the polar Pca2₁ phase of ZrO2 with 6.25 cat.% Y and F on 3.12% of anion sites (zero stress, single Zr30Y2O62F2 SQS, homogeneous polarization switching via the tetragonal phase) was studied in LDA (remark: not checked against measurements), where its activation barrier for ferroelectric switching equals 38.9 meV per formula unit, its end-point energy difference of the switching path (final minus initial) at fixed dopant arrangement equals 10.3 meV per formula unit and its c-axis spontaneous polarization, half the polarization change on switching equals 52.2 μC cm⁻².
Within r2SCAN+rVV10, the reaction BH3(g) → BH2* + H* (dissociative adsorption; BH2 goes to the Si rest atom and H to the Si adatom) at an adatom and the nearest rest atom (bare Si and bare Si) on adatom-reconstructed clean Si(111)-2×2 (lateral cell area of 1.54 nm²) (remark: this method missed its lab check on barriers) is found to have an activation energy from the adsorbed state of 0.68 eV, a ΔETS with reactants at infinite separation as reference of -0.93 eV and an activation energy for the back reaction of 0.78 eV.
Within ωB97M-V/SMD//B3LYP-D4, the breaking of the silicon-silicon bond in Si(SiH3)2(OH)-SiH3 (a molecular model of silicon) by HF under aqueous conditions (no further explicit waters, etchant at 1 mol/L, direct path with no adduct) (remark: this method missed its lab check) is found to have a Gibbs energy change ΔG for forming the prereaction complex from the separated reactants at 25 °C of 5.4 kJ/mol, a Gibbs energy of the transition state relative to the separated reactants (Si-F forms, Si-Si breaks and H transfer, 25 °C) of 160.6 kJ/mol and a relative Gibbs energy of the post-reaction complex (25 °C, separated reactants as zero) of -107.3 kJ/mol.
The reaction H2O(g) → OH* + H* (dissociative adsorption; OH goes to the Si atom and H to the Ge atom) at neighbouring atoms of two dimers in one row (bare Si and bare Ge) on clean Si(001)-2×1 (2.36 nm² cell) was studied in transition-state theory on HSE06-D3(BJ)//r2SCAN+rVV10 (remark: r2SCAN+rVV10 missed its lab check on barriers; the adsorbed state is at another site; the path was followed in a higher electronic state), where its log10 k_ads→TS (k in s⁻¹) at 400 °C equals 8.5, its log10 k_ads→TS (k in s⁻¹) at 600 °C equals 9.3, its log10 k_ads→TS (k in s⁻¹) at 800 °C equals 9.9 and its log10 k_ads→TS (k in s⁻¹) at 1000 °C equals 10.2.
Co substituting for Si at the coincidence interface of B20 CoSi(001) with Ti-terminated TiN(111) (6:15 surface-cell coincidence at 0° rotation, TiN strained by 1.5% and -2.4%, one antisite atom per 1.15 nm²) was studied in r2SCAN (remark: this method missed its lab check; an idealized interface, with no sites tried inside the TiN; the host has moments that may be an artifact; the interface was relaxed in a higher electronic state; the conductor would break within itself first), where its negative of the Rice–Wang embrittling potency for an antisite atom on the CoSi fracture surface equals 0.51 eV and its change in work of separation normalised per unit area, antisite on the CoSi fracture surface equals 0.07 J/m².
Within HSE06 on r2SCAN geometries, an In atom (neighbours O at 2.09, 2.09, 2.10, 2.13 and 2.15 Å; nearest metal Ga at 3.20 Å; 2.33 Å from the defect) at an O vacancy (charge +2; the missing O was bonded to 3 In and 1 Ga; nearest metals Ga at 2.0 Å, In at 2.3 Å, In at 2.5 Å, In at 2.7 Å and In at 3.3 Å) in amorphous In-Ga mixed oxide with a molar In-to-Ga ratio of 1:1 (remark: such values missed their lab check, which had only other elements; a learned potential made the glass) is found to have a C_Q(¹¹⁵In) of 317 MHz and an asymmetry parameter η of the electric field gradient tensor of 0.53.
Within LAK on r2SCAN geometries, an H atom (neighbours Zn at 1.69 Å (which has 3 O), In at 1.87 Å (4 O); nearest O at 2.66 and 2.79 Å) at an O vacancy holding one H (charge +1; as H on metal; the missing O was bonded to 2 In and 2 Zn; nearest metals Zn at 1.8 Å, In at 2.2 Å, In at 2.4 Å, Zn at 2.6 Å and Zn at 3.0 Å) in amorphous In-Zn mixed oxide with a molar In-to-Zn ratio of 1:3 (remark: such values missed their lab check, which had only other elements; a learned potential made the glass) is found to have a C_Q(²H) of 0.070 MHz and an asymmetry parameter η of the electric field gradient tensor of 0.28.
Within r2SCAN+rVV10, one NH3 molecule in OSG network (SiCOH) of composition Si30C10O55H30 with a third as many CH3 groups as silicon atoms (at rest in the lowest-energy site of one cell, centered 2.22 Å from the nearest atom of the pristine glass, shortest contact N–Si 2.01 Å) (remark: the glass is a bond-switching model) is found to have a net charge of the molecule from Bader analysis of 0.05 e, a longest molecular bond length of 1.023 Å, a largest atomic displacement u_max (glass atoms only) of 0.46 Å and a strain energy of the glass network of 1.22 eV.
e + HfCl3(NH3) → NH3 + HfCl3+ + 2e (dissociative ionization, gas phase) was studied in r2SCAN-D4//ωB97X-D3(BJ) (remark: not checked against measurements), where its thermochemical threshold at 0 K equals 8.78 eV.
Within r2SCAN+rVV10//rev-vdW-DF2, SiBr4(ads) → SiBr3(ads) + Br(ads) on Si-terminated NbSi2(10-12) (remark: not checked against measurements) is found to have an energy change of the surface reaction, each species adsorbed on its own of -1.49 eV.
gaseous InF(OH)2⁻ (doublet, anion of: fluorodihydroxoindium) was studied in ωB97X-D3(BJ), where its zero-point energy equals 0.715 eV, its harmonic frequency of the softest vibrational mode equals 111 1/cm and its largest harmonic wavenumber equals 3870 1/cm.
a freestanding Ga2O3 membrane with (001) faces and 6 cation layers, taken from the β polymorph (C2/m) (orientation referred to a 12.2 Å × 3.0 Å × 5.8 Å cell, 2×1 periodic cell, after adsorption of 2 HCl per 37 Å² on each face) was studied in r2SCAN+rVV10 (remark: not checked against measurements), where its effective coordination number in cation layer 1 from the surface, averaged over both faces equals 4.8, its effective coordination number in cation layer 2 from the surface, averaged over both faces equals 4.9 and its effective coordination number in cation layer 3 from the surface, averaged over both faces equals 4.9.
Within a collision-limit estimate on ωB97M-V//PBE0-D3(BJ), the gas-phase reaction AlCl2(OH) → AlCl(OH) + Cl (remark: not checked against measurements) is found to have a log10 k∞ (s⁻¹), upper bound, 200 °C of -37.9, a log10 k∞ (s⁻¹), upper bound, 300 °C of -28.4 and a log10 k∞ (s⁻¹), upper bound, 400 °C of -21.7.
a free-standing (111) film of 5 cation layers cut from cubic (Fm-3m) HfO2 (with 2 H2O taken up on each face per 44 Å² cell) was studied in one-shot HSE06 on r2SCAN+rVV10 orbitals and geometries (remark: the same calculation in r2SCAN+rVV10 missed its lab check; the film left that phase as it relaxed, and what it became depends on the search; the bare film was held to its symmetry), where its adsorption energy per H2O relative to the bare film (negative if favorable) equals -1.500 eV.
Co–CH3C(O)CHC(CH2)O bond cleavage, Co(CH3C(O)CHC(CH2)O)* → Co* + CH3C(O)CHC(CH2)O*, on Co/Si-terminated CoSi (100) was studied in harmonic transition-state theory on optB88-vdW//rev-vdW-DF2 (remark: the same calculation in rev-vdW-DF2 missed its lab check on barriers; DFT didn't follow the whole path), where its log₁₀ of the forward rate constant kf (s⁻¹) at 200 °C equals 0.7, its log₁₀ of the forward rate constant kf (s⁻¹) at 300 °C equals 2.9, its log₁₀ of the forward rate constant kf (s⁻¹) at 400 °C equals 4.5 and its log10 of the site-normalized backward rate constant in s⁻¹ at unit coverages, 300 °C equals 6.1.
Within r2SCAN+rVV10, the band of the symmetric Ru-F stretch of F bonded to three Ru (one mode per cell) at the reacting site before the step F* + H* → HF (earlier: HF dissociates at a bond to H) on adsorbate-free Ru(0001) (A_cell = 1.0 nm²) (remark: not checked against measurements) is found to have a surface-normal component of the infrared intensity per cell of 7.0 km/mol.
Within r2SCAN ΔSCF on HSE06 geometries, an O atom (bonded to 2 Si at 1.62 to 1.63 Å with an angle of 145°; 5.5 Å into the amorphous SiO2 from the interface) in a stack of Si0.75Ge0.25(110)/SiO2 heterostructure with the Si0.75Ge0.25 epitaxially strained to Si (remark: atoms' shifts narrowly missed their lab check; one small model of the interface) is found to have an O 1s BE shift (reference: mean peak position inside the amorphous SiO2 film) of 0.13 eV.
An ordered monolayer of the carboxylic acid C11H5F17O2 (R-COOH → RCOO* + H*, R = 1H,1H,2H,2H-perfluorodecyl, H* on a surface anion) on bare monoclinic WO3(001) was studied in rev-vdW-DF2 (remark: this kind of calculation missed its lab check; at one density or more, protons moved, so the layer isn't quite the equation's product), where its energetically most favourable coverage on a per-molecule basis, of 1.84 and 3.69 equals 3.69 molecules/nm².
a shorted parallel-plate capacitor made of (0001)-oriented WZ Ga0.67Sc0.33N and (111)-oriented, nitrogen-terminated NbN electrodes (thickness = 8 cation planes, lower-concentration cation in ordered zigzag chains, misfit strain applied to the rock-salt NbN electrodes, abrupt interfaces and a single domain assumed) was studied in PBEsol with a finer k-mesh on r2SCAN+rVV10 geometries (remark: the same calculation in r2SCAN+rVV10 missed its lab check; the electrode is strained by up to 6.2%; an electrode reconstructed; includes any change in the interface's bonding), where its change in electron Schottky barrier height on polarization reversal (P away from minus toward the electrode) equals 0.52 eV.
Within CCSD(T)//ωB97X-D3(BJ), the gas-phase dissociative ionization e⁻ + ZrEtCl → ZrCl⁺ + C2H5 + 2 e⁻ (remark: not checked against measurements; a ground state's spin is unsure) is found to have a thermochemical threshold at 0 K of 9.56 eV.
interstitial O near the interface of amorphous Al2O3 on amorphous InGa3Zn2O8 (0.9 Å into the amorphous InGa3Zn2O8 from interface 2, bonded to 1 Al + 1 In + 1 O at charge +2, bonded to 1 Ga + 1 In + 1 Zn at charge -2) was studied in HISS (remark: one site in one model; not converged with the cell's size; the same calculation in HSE06 missed its lab check), where its trap energy ET − EV for the +2/0 transition, with respect to the a-InGa3Zn2O8 valence band equals 1.28 eV.
Within ωB97X-D3(BJ), the gas-phase ligand exchange Ti(CH3CH(CH3)O)4 + AlH3 → TiH(CH3CH(CH3)O)3 + AlH2(CH3CH(CH3)O) is found to have a Ti-H distance (new bond, first product) of 1.70 Å, a Mayer bond order between the newly bonded Ti and H atoms in the first product of 0.95, a Hirshfeld charge of Ti in the first product of 0.54 e, a length of the newly formed Al–O bond in the second product of 1.69 Å, a Mayer's bond order for the new aluminum-oxygen bond in the second-listed product of 1.18 and a Hirshfeld charge on Al in the second product of 0.55 e.
Within r2SCAN + T-matrix and Boltzmann transport, a substitutional Ce impurity at the Mg site in MgO (q = +2, n_def = 1 × 10²⁰ cm⁻³, no scattering by free carriers) (remark: this method missed its lab check on dopants that give free carriers) is found to have a LTC at room temperature with the defect modelled solely by its mass difference ΔM of 43.0 W/(m K).
Within r2SCAN-D4//ωB97X-D3(BJ), the gas-phase electron-impact dissociative ionization Ta(SiCl3)Cl4 + e⁻ → Cl⁺ + Ta(SiCl3)Cl3 + 2e⁻ (remark: not checked against measurements) is found to have a thermochemical threshold at 0 K of 16.88 eV.
Within transition-state theory on optB88-vdW//r2SCAN+rVV10, the reaction O-H* + Ru(EtCp)(dmpd) → O-Ru(EtCp)* + Hdmpd (Ru(EtCp)(dmpd) = (2,4-dimethylpentadienyl)(ethylcyclopentadienyl)ruthenium) on amorphous Ta2O5 with 4.7 OH per nm² (1.27 nm² cell, gas at 10 Pa) (remark: not checked against measurements; one patch of a glass that a learned potential made; the slab has a lower form; with estimated vibrations) is found to have an activation energy from the local Arrhenius slope for gaseous product desorption at 250 °C of 1.87 eV and a base-10 logarithm of the product desorption rate constant in s⁻¹ at 250 °C of 1.6.
the Si-N bond-breaking reaction in wet etching of silicon nitride by aqueous F⁻ (cluster model Si(NH2)2F-NHSiH3) (2 additional explicit H₂O, etchant at 1 mol L⁻¹, associative reaction path) was studied in r2SCAN-D4/SMD//B3LYP-D4 (remark: this method missed its lab check; in ωB97M-V/SMD it lies below a neighboring minimum, so is no barrier from that side), where its ΔG(TS4) vs. separated reactants (H transfer, 25 °C) equals 35.8 kJ/mol.
The coherent twin boundary with (111) as the twin plane in ZnS [F-43m, #216] (twin related by rotation about the plane normal, not by reflection) was studied in HSE06 on r2SCAN geometries (remark: not checked against measurements), where its planar fault energy equals 2.5 mJ/m².
Within RPBE//r2SCAN+rVV10, the reaction In* + 3 F* + 3 CH3OH(g) → In vacancy + In(OCH3)3(g) + 3 HF(g) at a top In atom (originally bonded to 3 O and 3 F) on In2O3(111) (bixbyite, Ia-3, fluorinated surface, 3.4 F/nm²) (A = 1.78 nm² per surface cell) (remark: r2SCAN+rVV10 missed its lab check on which materials etch) is found to have a net reaction energy per atom removed of 5.04 eV.
Interstitial K in beta-Si3N4 [P63/m, #176] was studied in HSE06 (remark: the carriers may be the host's own; a lower state may be missing; a further charge may be stable; this method missed its lab check), where its only stable charge state equals 1 e.
Within ωB97X-D3(BJ), gaseous MoMeCl5 (name: pentachloro(methyl)molybdenum) is found to have a d(Mo–C) of 2.142 Å, a center-to-ligand d_min(Mo–Cl) of 2.234 Å, a center-to-ligand d_max(Mo–Cl) of 2.375 Å, a smallest carbon–molybdenum–chlorine angle of 72 degrees, a maximum C-Mo-Cl angle of 150 degrees and a minimum Cl-Mo-Cl angle of 78 degrees.
An O atom (bonded to 2 In and 1 Ga at 1.86 to 2.15 Å) in low-density non-crystalline InGaZnO4 (mass density 4.75 g/cm³) (quenched sample no. 4, free of defects) was studied in r2SCAN (remark: such values missed their lab check; a learned potential made the glass), where its C_Q (e²qQ/h) of ¹⁷O equals 6.06 MHz and its asymmetry parameter η of the electric field gradient tensor equals 0.54.
A monovacancy in Ge (total magnetic moment 1 μB for q = -3 and 0 μB for q = -4) was studied in HSE06, where its (3−/4−) charge transition level above the VBM equals 0.73 eV and its (3−/4−) charge transition level below the CBM equals 0.06 eV.